hexagonal calcium nitride (Ca₃N) (P6₃/mcm) by r2SCAN+D3(BJ)-ATM → density of electronic states g(E) within roughly 0.4 eV on either side of the Fermi level 0.482 states/eV per atom
monoclinic titanium molybdenum silicide (Ti₂Mo₃Si₄) (P2₁/c), bismuth dopant on a silicon site (next to 4 Mo, 1 Si and 4 Ti), 1 in 16 by GGA-PBEsol → density of electronic states g(E) within roughly 0.4 eV on either side of the Fermi level 0.727 states/eV per atom
hexagonal intermetallic BaCuSn (P6̄m2) by r2SCAN+SOC → density of electronic states g(E) within roughly 0.4 eV on either side of the Fermi level 0.663 states/eV per atom
tetragonal chromium nitride (I4/m), tungsten dopant on a chromium site, 1 in 12 by HSE (remark: doubtful: the cells may differ in a second way, such as a distortion that only some of them made, so their differences needn't come from the stated change) → density of electronic states g(E) within roughly 0.4 eV on either side of the Fermi level 0.372 states/eV per atom
tetragonal BaBi₄O₆Br₂ (I4/mmm), nitrogen dopant on an oxygen site (next to 2 Bi), 1 in 12 by HSE06+D3(BJ) → density of electronic states g(E) within roughly 0.4 eV on either side of the Fermi level 0.090 states/eV per atom
rhombohedral intermetallic Ag₃Cu₂Al₂ (R3m), nickel dopant on a copper site (next to 6 Ag and 6 Cu), 1 in 8 by r²SCAN → density of electronic states g(E) within roughly 0.4 eV on either side of the Fermi level 0.313 states/eV per atom
tetragonal copper nickel telluride (CuNi₅Te₈) (I4̄m2), neutral nitrogen interstitial defect, 28-atom cell by r2SCAN+rVV10 → density of electronic states g(E) within roughly 0.4 eV on either side of the Fermi level 0.537 states/eV per atom
orthorhombic intermetallic TiTaAl₄ (Cmcm) by DFT-LDA → density of electronic states g(E) within roughly 0.4 eV on either side of the Fermi level 0.451 states/eV per atom
orthorhombic niobium cobalt germanide (Nb₃Co₄Ge₄) (Immm) by GGA-PBEsol → density of electronic states g(E) within roughly 0.4 eV on either side of the Fermi level 0.695 states/eV per atom
orthorhombic scandium molybdenum boride (ScMoB₂) (Amm2), neutral scandium antisite on the molybdenum site, 28-atom cell by r2SCAN+SOC → density of electronic states g(E) within roughly 0.4 eV on either side of the Fermi level 0.373 states/eV per atom
monoclinic Zr₂TiSe₃Te₃ (Cm) by r2SCAN+rVV10 → density of electronic states g(E) within roughly 0.4 eV on either side of the Fermi level 0.278 states/eV per atom
monoclinic intermetallic Ir₄In₃Sn₃ (P2/m) by r2SCAN+rVV10 → density of electronic states g(E) within roughly 0.4 eV on either side of the Fermi level 0.335 states/eV per atom
tetragonal Sr₂CuO₂ClBr (I4mm) by r²SCAN → density of electronic states g(E) within roughly 0.4 eV on either side of the Fermi level 0.126 states/eV per atom
orthorhombic intermetallic Ti₂Ru₃Ir₃Al₄ (Imm2) by HSEsol → density of electronic states g(E) within roughly 0.4 eV on either side of the Fermi level 0.177 states/eV per atom
monoclinic Y₂Sc₂BBr₅ (C2/m), chlorine dopant on a bromine site (next to 3 Sc and 1 Y), 1 in 15 by GGA-PBEsol → density of electronic states g(E) within roughly 0.4 eV on either side of the Fermi level 0.397 states/eV per atom
CrW7B8 (C2) by r²SCAN → density of electronic states g(E) within roughly 0.4 eV on either side of the Fermi level 0.352 states/eV per atom, energy of mixing ΔE_mix (reference states: CrB and WB, both in space group I41/amd) 4.879 meV/atom
NbFeSe2 (P21/c) by GAM → density of electronic states g(E) within roughly 0.4 eV on either side of the Fermi level 0.510 states/eV per atom, electron spin polarization in an energy window around EF -22.10 %, largest atomic spin magnetic moment 2.445 μ_B
orthorhombic intermetallic Ti₃Nb₁₃ (Amm2), hafnium dopant on a niobium site (site 2 of 7), 3.85% Hf by GGA-PBEsol → density of electronic states g(E) within roughly 0.4 eV on either side of the Fermi level 1.486 states/eV per atom
trigonal intermetallic RhPt₂Ga₂ (P3̄m1), neutral rhodium antisite on the gallium site, 45-atom cell by HSE → density of electronic states g(E) within roughly 0.4 eV on either side of the Fermi level 0.248 states/eV per atom
rhombohedral intermetallic LaRh₂NiGa₄ (R3̄m), neutral gallium-site vacancy (13-fold site), 32-atom cell by GGA-PBEsol → density of electronic states g(E) within roughly 0.4 eV on either side of the Fermi level 0.460 states/eV per atom
HfTiSSe3 (P3m1), Sb substituting for Se (site 6 of 6), 1 in 18 by mBEEF → density of electronic states g(E) within roughly 0.4 eV on either side of the Fermi level 0.324 states/eV per atom
Ba4PtPd2 (I-42d), neutral Pt vacancy, 28-atom cell by HSE → density of electronic states g(E) within roughly 0.4 eV on either side of the Fermi level 0.480 states/eV per atom
trigonal Hf₂TaC₂N (P3m1) by HSE → density of electronic states g(E) within roughly 0.4 eV on either side of the Fermi level 0.224 states/eV per atom
tetragonal scandium rhodium nickel boride (ScRh₂NiB) (P4/mmm), neutral nickel-site vacancy, 30-atom cell by SG4 → density of electronic states g(E) within roughly 0.4 eV on either side of the Fermi level 0.234 states/eV per atom